Computed values

crystal, space group, system, method, remark, result
ordered AlTe₀.₅Se₀.₅, -, atomically thin sheet, PBEsol+D3(BJ), -, theoretical band gap 1.4 eV
niobium phosphide, I4₁md, "neutral lithium interstitial, 36-atom cell, P-rich", DFT (PBE), doubtful: it includes the strain energy of another functional's geometry, formation energy 1.2 eV